DFT results

Formula	Symmetry	System	Functional	Remark	Electron affinity (EA) [eV]
orthorhombic Sr$_{2}$HfTe$_{4}$	Pbam, No. 55	(100) surface plane, 8.2 Å thick film	HSE12s	-	3.33
germanium ditelluride (GeTe$_{2}$)	-	(001) film, t ≈ 12 Å, outermost Te atoms replaced with Se	hybrid DFT (HSE06)	-	4.75
Sn2GeSi	P21/m	(001) surface, 20.9 Å film, hydrogen-capped	PBEsol+D3(BJ)	-	3.98
Au$_{4}$Si	-	(110) film, t ≈ 8 Å, outermost Au atoms replaced with Ag	optB88-vdW	-	4.21
orthorhombic cesium bromodiiodide (CsI$_{2}$Br)	Pnma, No. 62	(001) surface plane, 14.5 Å thick film	TASK	-	3.78
KHgSe	C2/m	(001) surface, 21.7 Å film	DFT (PBEsol)	-	2.51
tetragonal Be$_{4}$CdTe$_{5}$	I$\bar{4}$m2, No. 119	(100) surface plane, 4.1 Å thick film	hybrid DFT (HSE06)	-	2.67
Li3LaAs2	-	(10-10) film, about 11 Å thick, with Ag for the outermost Li	MS-PBEl	-	4.37
cubic double perovskite BYNO	-	(110) surface plane, 11.9 Å thick film	DFT (r2SCAN)	-	2.46
triclinic Cu$_{3}$Nb$_{2}$O$_{8}$	P$\bar{1}$, No. 2	(001) surface plane, 17.3 Å thick film	hybrid DFT (HSE06)	not the ground state	5.66
TeSe5	C2	(100) surface, 5.3 Å film	DFT-LDA	-	5.62
monoclinic SrCF	C2/m, No. 12	(010) surface plane, 10.2 Å thick film	DFT (PBEsol)	-	1.30
CsCdAs	-	(100) film, about 9 Å thick (on the ordered crystal's own axes), with Sb for the outermost As	HISS	-	2.27
RuCoPbO6	P312	(11-20) surface, 7.6 Å film	DFT (r2SCAN)	doubtful	6.17
monoclinic K$_{2}$CaSn$_{2}$S$_{4}$	C2/m, No. 12	(010) surface plane, 6.0 Å thick film	DFT (PBEsol)	-	2.29
Rb$_{2}$AgNbS$_{4}$	-	(010) film, t ≈ 14 Å, outermost S atoms replaced with O	DFT (r2SCAN)	-	2.13
orthorhombic ordered Ga$_{0.5}$Al$_{0.5}$N	Pca2$_{1}$, No. 29	(100) surface plane, 5.4 Å thick film	DFT (PBEsol)	-	3.50
Cu2SnS3	Imm2	(010) surface, 17.1 Å film	r2SCAN+SOC	-	4.82
CoOsF6	R-3	(11-20) surface, 10.4 Å film	DFT (r2SCAN)	-	6.28
orthorhombic ordered Sn$_{0.25}$Ge$_{0.75}$	Imm2, No. 44	(010) surface plane, H-terminated 13.7 Å slab	hybrid DFT (HSE06)	doubtful	4.24
LaCN$_{2}$F	-	(110) film, thickness ≈ 13 Å, indices referred to the ordered cell, H substituted for the outermost F	DFT (r2SCAN)	-	2.29
tetragonal Ag$_{2}$WSe$_{4}$	I$\bar{4}$2m, No. 121	sheet, 1-layer	DFT-LDA	-	4.22
avogadrite (potassium tetrafluoroborate)	-	(001) surface plane, 10.5 Å thick film	DFT (r2SCAN)	-	0.59
14H polytype of lead iodide	-	sheet, 4-layer slab	TASK	-	2.91